Simulation summary

tungsten silicide (W₅Si₃) [I4/mcm, #140], tungsten interstitial (Wᵢ) by RPBE (remark: the same calculation in r2SCAN missed its lab check on diffusion in compounds; its lowest form is W on Si's site plus Si interstitial; a lower path may exist) -> saddle-point energy relative to the unreconstructed defect (along c) 1.45 eV
Ru2Si [Pnma], Ru-Si divacancy by GGA-PBEsol (remark: the same calculation in r2SCAN missed its lab check on diffusion in compounds; its lowest form is 2 × Ru vacancy plus Ru on Si's site; a lower path may exist) -> saddle-point energy relative to the unreconstructed defect (along b) 1.39 eV, migration barrier (along c) 2.09 eV, activation energy of diffusion, formation plus migration (along c, stoichiometric crystal at 300 °C) 5.82 eV, migration barrier counted from the lowest metastable state on its path (along c) 1.63 eV, saddle-point energy relative to the unreconstructed defect (along c) 1.48 eV
TiSi2 [Cmcm], interstitial Ti by r²SCAN (remark: this method missed its lab check on diffusion in compounds; its lowest form is Ti on Si's site plus Si interstitial; a lower path may exist; uses lower magnetic states in which it wasn't relaxed) -> saddle-point energy relative to the unreconstructed defect (along b) 2.59 eV, migration barrier (along c) 1.35 eV, activation energy of diffusion, formation plus migration (along c, stoichiometric crystal at 300 °C) 7.21 eV, migration barrier counted from the lowest metastable state on its path (along c) 1.30 eV
hafnium silicide (HfSi₂) [Cmcm, #63], hafnium interstitial (Hfᵢ) by r²SCAN (remark: this method missed its lab check on diffusion in compounds; its lowest form is Hf on Si's site plus Si interstitial; a lower path may exist) -> saddle-point energy relative to the unreconstructed defect (along b) 4.33 eV, migration barrier (along c) 1.27 eV, activation energy of diffusion, formation plus migration (along c, stoichiometric crystal at 300 °C) 7.63 eV, migration barrier counted from the lowest metastable state on its path (along c) 0.60 eV, saddle-point energy relative to the unreconstructed defect (along c) 1.26 eV
intermetallic ZrAl [Cmcm, #63], aluminum-on-zirconium-site plus zirconium monovacancy pair by r²SCAN (remark: this method missed its lab check on diffusion in compounds; its lowest form is Al vacancy plus 2 × Al on Zr's site; uses lower magnetic states in which it wasn't relaxed) -> saddle-point energy relative to the unreconstructed defect (along c) 1.59 eV